First-principles data

formula	space group	functional	result	experiment
CsCuSnS3	P2221	DFT-r2SCAN	density 4.47 g/cm³; energy above competing phases 68 meV/atom; cohesive energy 3.51 eV/atom	-
KMgAs	F-43m	DFT-r2SCAN	density 2.96 g/cm³; energy above competing phases 498 meV/atom; cohesive energy 2.16 eV/atom	-
RbHgF3	R-3c	DFT-r2SCAN	density 5.26 g/cm³; cohesive energy 2.77 eV/atom	-
Ba2RhPdI	P-6m2	r2SCAN+rVV10	density 6.28 g/cm³; cohesive energy 4.18 eV/atom; states at Fermi level 0.21 per eV per atom	-
WOCl2 (tungsten oxydichloride)	C2/m	r2SCAN+rVV10	density 5.94 g/cm³; energy above competing phases -17 meV/atom; cohesive energy 4.99 eV/atom; states at Fermi level 0.26 per eV per atom	WOCl2 (monoclinic): density 5.92 g/cm³
LiTi2Ir4	P4/mmm	DFT-r2SCAN	density 13.93 g/cm³; cohesive energy 6.18 eV/atom; states at Fermi level 0.513 per eV per atom	-
PbInBr3	Cmcm	DFT-r2SCAN	density 5.34 g/cm³; energy above competing phases 3 meV/atom; cohesive energy 2.78 eV/atom	-
SrLa4Ti4O15	P3c1	DFT-r2SCAN	density 6.05 g/cm³; energy above competing phases 16 meV/atom; cohesive energy 6.88 eV/atom	-
Ta3NiH4	P4/mmm	DFT-r2SCAN	density 13.51 g/cm³; energy above competing phases 93 meV/atom; cohesive energy 4.84 eV/atom; states at Fermi level 0.43 per eV per atom	-
Ca3Cd4	I4/mmm	DFT-PBE	density 4.92 g/cm³; energy above competing phases 18 meV/atom; cohesive energy 1.58 eV/atom; states at Fermi level 0.51 per eV per atom	-
LiBiO2	P21/m	r2SCAN+D4	density 7.34 g/cm³	-
LuTaO4 (lutetium tantalate)	I41/a	r2SCAN+rVV10	density 9.92 g/cm³; cohesive energy 7.62 eV/atom	LuTaO4 (phase not stated): density 9.75 g/cm³